DFT results

r²SCAN run on Fe4Al3 (I4/mmm) finished: rigidity modulus = 74 GPa, modulus of elasticity in tension = 190 GPa
r2SCAN+rVV10 run on BaNi2Zn9 (I41/amd) finished: elongation of the equilibrium crystal habit = 1, equilibrium crystal shape (ECS) flatness = 1.01, largest {hkl} Wulff area fraction = 22 %, weighted surface energy of the Wulff shape = 1.29 J m-2, energy of formation of a 5 nm nanocrystal = -0.066 eV atom⁻¹, Wadell sphericity of the Wulff polyhedron = 0.98
r²SCAN run on rhombohedral ordered Ta₀.₅Nb₀.₅C (R3̄m, No. 166), (101̄4) surface plane finished: ΔE_ads(CO) at the r²SCAN level = -0.835 eV
HSE run on triclinic PbBiO(AsO₄) (P1̄, No. 2) finished: computed energy gap = 4.28 eV
r2SCAN+rVV10 run on tetragonal MnRh₄In₃ (P4/mmm, No. 123), (111) surface plane finished: specific surface energy = 2.10 J m-2
r²SCAN run on tetragonal CsRh₂P₂ (I4/mmm, No. 139) finished: bulk modulus B_0 = 61 GPa
r²SCAN run on rhombohedral Hf₂Ni₃Si (R3̄m, No. 166) finished: volume per atom = 13.6 Å³/atom
RPBE run on orthorhombic Sc₃Cu₄Si₄ (Immm, No. 71), (121) surface plane finished: DFT (RPBE) adsorption energy for O* = -1.72 eV
optB86b-vdW run on monoclinic HfZrSeS₅ (Pm, No. 6) finished: total magnetic moment per atom = 0.00 μ_B/atom
G0W0 with spin-orbit coupling run on Ag8Cd4SnSi3Te8Se8 (C2) finished: computed energy gap = 1.10 eV
r²SCAN run on hexagonal LaNi₄B (P6/mmm, No. 191) finished: computed energy gap = 0.00 eV
r²SCAN run on rhombohedral Sc₄TeS₂ (R3̄m, No. 166), (101̄7) surface plane (remark: on (10−17), with the saddle 0.12 eV below the gas) finished: r²SCAN barrier height E_b for dissociative chemisorption of gaseous H₂ = 0 eV
r²SCAN run on Nb4NiSi (P4/mcc), (211) surface finished: DFT-r2SCAN adsorption energy of atomic oxygen = -2.778 eV
r²SCAN run on orthorhombic CaAl₂O₄ (Pna2₁, No. 33) finished: total magnetic moment per atom = 0.00 μ_B/atom
r2SCAN+rVV10 run on orthorhombic InAsTe (Pnma, No. 62) finished: mass density = 5.81 g/cc, decomposition energy (negative if stable) = 69 meV per atom, E_coh = 2.98 eV atom⁻¹; vs observed: InAsTe (cubic): density 6.1 g/cm³ (calculated from lattice parameter, X-ray diffraction)
r²SCAN run on Mn5GeSi2 (Amm2) finished: bulk modulus B_0 = 141 GPa
r2SCAN+rVV10 run on monoclinic SiC₆As₂H₁₈Cl₄ (P2₁/c, No. 14), (012) surface plane finished: specific surface energy = 0.13 J m-2
r²SCAN run on triclinic W₇TeO₂₄ (P1, No. 1) finished: bulk modulus B_0 = 54 GPa
r²SCAN run on tetragonal Y₅AuTe₄ (I4/m, No. 87) finished: bulk modulus B_0 = 59 GPa
r2SCAN+rVV10 run on Nd5Sb4Te (I4/m) finished: elongation of the equilibrium crystal habit = 1, equilibrium crystal shape (ECS) flatness = 1.006, weighted surface energy of the Wulff shape = 0.69 J m-2, energy of formation of a 5 nm nanocrystal = -1.328 eV atom⁻¹, Wadell sphericity of the Wulff polyhedron = 0.81
HSE run on Mg2CdO3 (P-3m1) finished: E_form = -2.16 eV atom⁻¹
HSE run on triclinic Zn₆VO₄(PO₄)₃ (P1, No. 1) finished: computed minimum direct band gap = 5.21 eV
r²SCAN run on tetragonal Ag₂ZnGeTe₄ (I4̄, No. 82) finished: mass density = 5.88 g/cc, decomposition energy (negative if stable) = -11 meV per atom, E_coh = 2.74 eV atom⁻¹
r²SCAN run on tetragonal V₂In (I4/mmm, No. 139) finished: site magnetic moment (max.) = 1.38 Bohr magnetons, μ_0M_s = 0.00 T, abs(P(E_F)) = 0.00 %, energy of the lowest non-ferromagnetic order relative to the ferromagnetic state = -19 meV per magnetic atom